Na3BN2 in P4_2/mnm, no. 136
functional: r2SCAN+rVV10
theoretical Kane energy at the minimum direct band gap: 0.00 eV

CsTaN2 in I-42d
functional: r2SCAN+rVV10
theoretical Kane energy at the minimum direct band gap: 3.43 eV

Li5TiP3 in Imm2
functional: r2SCAN+rVV10
theoretical Kane energy at the minimum direct band gap: 0.34 eV

NaCuCO3 in Ibca, no. 73
functional: r2SCAN+rVV10
theoretical Kane energy at the minimum direct band gap: 0.54 eV

Nb3TeI7 in P3m1, gap: G0W0, wavelength: 1064, thickness: 500
functional: r2SCAN+rVV10
theoretical Kane energy at the minimum direct band gap: 0.06 eV

Hg6(PF6)Te4F3 in P3m1, no. 156
functional: DFT-r2SCAN
theoretical Kane energy at the minimum direct band gap: 0.58 eV

SbOBr in P2_1/m, no. 11
functional: DFT-r2SCAN
theoretical Kane energy at the minimum direct band gap: 3.56 eV

CsBeAs in Imma, no. 74, gap: HSE06, wavelength: 589, thickness: 500
functional: DFT-r2SCAN
theoretical Kane energy at the minimum direct band gap: 0.24 eV

Br4Cl3F in Amm2
functional: r2SCAN+rVV10
theoretical Kane energy at the minimum direct band gap: 0.01 eV

ordered Mg0.5Hg0.5O in R-3m, no. 166
functional: r2SCAN+rVV10
theoretical Kane energy at the minimum direct band gap: 0.03 eV

RbPd2Se3 in P-3m1
functional: DFT-r2SCAN
theoretical Kane energy at the minimum direct band gap: 0.35 eV

K2AuH3 in C2/c, no. 15
functional: DFT-r2SCAN
theoretical Kane energy at the minimum direct band gap: 0.75 eV

rock-salt LiCl in Fm-3m, no. 225, gap: G0W0, wavelength: 157, thickness: 500
functional: DFT-r2SCAN
theoretical Kane energy at the minimum direct band gap: 11.75 eV

Zn3Mo4S8Cl6 in P312, no. 149
functional: r2SCAN+rVV10
theoretical Kane energy at the minimum direct band gap: 2.83 eV

Na4SrSb2 in R-3m
functional: r2SCAN+rVV10
theoretical Kane energy at the minimum direct band gap: 3.56 eV
theoretical optical absorption edge minus bandgap: 0.14 eV

Ruddlesden-Popper Ba2PbO4 in I4/mmm
functional: DFT-r2SCAN
theoretical Kane energy at the minimum direct band gap: 0.76 eV